Computed values

We ran RPBE on diffusion of the Si vacancy along the coincidence interface of tetragonal WSi2(110) with Ti-terminated TiN(111) (4:9 supercell match, relative rotation 0.2°, with the strain (1.2% and 0.4%) applied to TiN) (remark: the same calculation in r2SCAN missed its lab check; an idealized interface) and found that its E_segr vs the same defect in bulk WSi2 (<0 = bound) is -0.93 eV.
When diffusion of the Si self-interstitial along the (211) twin boundary in C11b WSi2 is calculated with PBEsol (remark: not checked against measurements), the E_segr vs the same defect in bulk WSi2 (<0 = bound) is -4.44 eV.